Crystal  Space group  System  Method  Result  experiment
tetragonal BiOI  P4/nmm  Sn substituting for Bi, 1 in 8  DFT-LDA  calculated widest gap in the density of states around E_F 0.901 eV; calculated energy gap between occupied and unoccupied states 0.000 eV  undoped BiOI (matlockite (PbFCl type), P4/nmm): band gap 1.89 eV (single crystal, indirect)
NiCu3  Pmmm  (110) surface, 6.2 Å film  DFT (PBE)  surface formation energy 1.44 J m⁻²  -